- FeCr$_{5}$Se$_{3}$Te$_{3}$ (space group P3m1, No. 156), -1.5% (0001) biaxial strain, out-of-plane dimension fixed: PET-OMat-S (machine-learned potential) energy relative to the unstrained cell 4.528 meV/atom, mean in-plane stress, positive in tension -1.475 GPa
- Ga$_{2}$ScPO$_{7}$ (space group Cm, No. 8), uniaxially strained by -1.5% along [010]: DFT (LDA) energy relative to the unstrained cell 1.013 meV/atom, uniaxial stress, positive in tension -1.599 GPa
- FeB-type titanium monosilicide (space group Pnma, No. 62), uniaxially strained by -0.5% along [010]: PET-OMat-S (machine-learned potential) energy relative to the unstrained cell 0.242 meV/atom, uniaxial stress, positive in tension -0.982 GPa
- PtIrSi$_{2}$ (space group Pmn2$_{1}$, No. 31), sheared by +1.5% between the [010] and [100] axes: SevenNet-l3i5 (machine-learned potential) energy relative to the unstrained cell -0.031 meV/atom, shear stress 0.039 GPa
- carbon, ultrathin sheet, -1% in-plane uniaxial strain perpendicular to the shortest lattice vector: DFT-PBE (remark: doubtful: the k-mesh, or the interpolation on it, may be too coarse) energy relative to the unstrained cell 2.179 meV/atom, uniaxial stress, positive in tension -3.036 N/m
- PtCrO$_{2}$ (space group C2/m, No. 12), +1% isotropic strain within the (010) plane: CHGNet 0.3.0 (machine-learned potential) (remark: doubtful) energy relative to the unstrained cell 1.473 meV/atom, mean in-plane stress, positive in tension 1.936 GPa
- Pb$_{2}$SnSeTe$_{2}$ (space group P$\bar{3}$m1, No. 164), uniaxially strained by +2.4% along [11$\bar{2}$0]: SevenNet-0 (machine-learned potential) energy relative to the unstrained cell 2.403 meV/atom, uniaxial stress, positive in tension 0.951 GPa
- Na3As-type trisodium antimonide, -0.8% isotropic strain within the (0001) plane: DFT-PBEsol energy relative to the unstrained cell 0.697 meV/atom, mean in-plane stress, positive in tension -0.457 GPa
- ruthenium tetraoxide (space group C2/c, No. 15), uniaxially strained by +1.6% along [001]: r²SCAN+D3(BJ) energy relative to the unstrained cell 0.090 meV/atom, uniaxial stress, positive in tension 0.383 GPa
- Pb2Hg2SeTe3 (space group Cm), +2.4% uniaxial strain along [010]: DFT-PBE energy relative to the unstrained cell 1.847 meV/atom, uniaxial stress, positive in tension 0.681 GPa
- ordered Si$_{0.5}$Sn$_{0.5}$ (space group R3m, No. 160), sheared by +3.6% between the [1$\bar{1}$00] and [11$\bar{2}$0] axes: PET-OMat-S (machine-learned potential) energy relative to the unstrained cell 3.519 meV/atom, shear stress 1.142 GPa
- TiCu$_{4}$S$_{4}$ (space group I$\bar{4}$2m, No. 121), -4.5% isotropic strain within the (001) plane: DFT-PBEsol energy relative to the unstrained cell 30.64 meV/atom, mean in-plane stress, positive in tension -6.651 GPa
- Ir3Co5 (space group Fmm2), -1.2% biaxial strain in the (100) plane: SevenNet-0 (machine-learned potential) energy relative to the unstrained cell 3.131 meV/atom, mean in-plane stress, positive in tension -3.428 GPa
- Na3LiS4 (space group P3m1), -2% biaxial strain in the (0001) plane: PET-OMat-S (machine-learned potential) energy relative to the unstrained cell 4.327 meV/atom, mean in-plane stress, positive in tension -1.658 GPa
- ordered W$_{0.5}$Mo$_{0.5}$S$_{2}$ (space group R3m, No. 160), +1.5% [1$\bar{1}$00] uniaxial strain, lateral dimensions fixed: GFN1-xTB (tight binding) (remark: doubtful: it relaxed to a cell whose proportions differ from the given one's by over 8%) energy relative to the unstrained cell 2.036 meV/atom, uniaxial stress, positive in tension 2.523 GPa
- Mo$_{2}$WSi$_{6}$ (space group C222, No. 21), +2% isotropic strain within the (010) plane: DFT-r2SCAN energy relative to the unstrained cell 16.51 meV/atom, mean in-plane stress, positive in tension 9.767 GPa
- Ga$_{3}$LuO$_{6}$ (space group Cm, No. 8), +2.4% isotropic strain within the (010) plane: SevenNet-0 (machine-learned potential) energy relative to the unstrained cell 11.01 meV/atom, mean in-plane stress, positive in tension 5.949 GPa
- Re$_{3}$LaSi$_{2}$ (space group P6/mmm, No. 191), +3% (0001) biaxial strain, out-of-plane dimension fixed: PET-OMAD-S (machine-learned potential) energy relative to the unstrained cell 41.96 meV/atom, mean in-plane stress, positive in tension 12.31 GPa
- Ga$_{4}$ScYN$_{6}$ (space group Cm, No. 8), -1.2% isotropic strain within the (001) plane: MACE-MPA-0 (machine-learned potential) energy relative to the unstrained cell 3.021 meV/atom, mean in-plane stress, positive in tension -3.201 GPa
- ordered Cd$_{0.25}$Zn$_{0.75}$ (space group Pmm2, No. 25), uniaxially strained by -0.8% along [010]: MACE-MPA-0 (machine-learned potential) energy relative to the unstrained cell 0.113 meV/atom, uniaxial stress, positive in tension -0.275 GPa
- magnesium dioxide (space group R$\bar{3}$m, No. 166), sheared by +5.4% between the [1$\bar{1}$00] and [0001] axes: DFT (LDA) energy relative to the unstrained cell 5.129 meV/atom, shear stress 3.133 GPa
- Hf$_{3}$Si$_{3}$N$_{8}$ (space group R3, No. 146), +1.5% [1$\bar{1}$00] uniaxial strain, lateral dimensions fixed: CHGNet 0.3.0 (machine-learned potential) energy relative to the unstrained cell 2.269 meV/atom, uniaxial stress, positive in tension 3.834 GPa
- ordered Sn$_{0.125}$Si$_{0.375}$Ge$_{0.5}$ (space group Pmm2, No. 25), +2% isotropic strain within the (001) plane: PET-OMat-S (machine-learned potential) energy relative to the unstrained cell 6.378 meV/atom, mean in-plane stress, positive in tension 2.106 GPa
- WO3 (space group Pm-3m), -1% biaxial strain in the (110) plane: DFT-PBE energy relative to the unstrained cell 3.886 meV/atom, mean in-plane stress, positive in tension -4.590 GPa
- ordered Ge$_{0.25}$Si$_{0.75}$ (space group Pmn2$_{1}$, No. 31), +3% isotropic strain within the (010) plane: GFN1-xTB (tight binding) energy relative to the unstrained cell 19.30 meV/atom, mean in-plane stress, positive in tension 4.330 GPa
- Sn$_{2}$Pb$_{2}$RbCsO$_{7}$ (space group P3, No. 143), uniaxially strained by +2% along [1$\bar{1}$00]: DFT-PBEsol (remark: doubtful: the cells may differ in a second way, such as a distortion that only some of them made, so their differences needn't come from the stated change) energy relative to the unstrained cell -0.074 meV/atom, uniaxial stress, positive in tension 0.870 GPa
- NiCoO$_{2}$ (space group R$\bar{3}$m, No. 166), -3.6% isotropic strain within the (0001) plane: rigid-ion Morse (force field) energy relative to the unstrained cell 30.19 meV/atom, mean in-plane stress, positive in tension -15.25 GPa
- hexagonal trirubidium antimonide, uniaxially strained by -1.5% along [1$\bar{1}$00]: DFT-PBEsol energy relative to the unstrained cell 0.549 meV/atom, uniaxial stress, positive in tension -0.243 GPa
- monoclinic hafnium(IV) oxide (space group P2$_{1}$/c, No. 14), -0.5% isotropic strain within the (010) plane: PET-OMAD-S (machine-learned potential) energy relative to the unstrained cell 0.475 meV/atom, mean in-plane stress, positive in tension -1.107 GPa
- ZrAl$_{6}$SrO$_{12}$ (space group C2, No. 5), -1% isotropic strain within the (100) plane: rigid-ion Morse (force field) energy relative to the unstrained cell 1.160 meV/atom, mean in-plane stress, positive in tension -1.655 GPa
- ordered Sn$_{0.25}$Si$_{0.75}$ (space group P$\bar{3}$m1, No. 164), -1% isotropic strain within the (10$\bar{1}$0) plane: PET-OMat-S (machine-learned potential) energy relative to the unstrained cell 2.373 meV/atom, mean in-plane stress, positive in tension -1.556 GPa
- ordered In$_{0.75}$Ga$_{0.25}$Sb$_{0.25}$As$_{0.75}$ (space group Pmm2, No. 25), -1% isotropic strain within the (001) plane: DFT-r2SCAN energy relative to the unstrained cell 1.548 meV/atom, mean in-plane stress, positive in tension -0.849 GPa